formula	case	theory	remark	Rice-Wang change in work of separation per solute atom, solute left in its as-cleaved position (negative if embrittling) [eV]
Cl substituting for Si at the Σ5 (210)[001] symmetric tilt grain boundary in fluorite NiSi2	one solute atom per 1.30 nm²	PBEsol	not checked against measurements; the cut leaves faces that lie above the crystal's plain ones	-1.63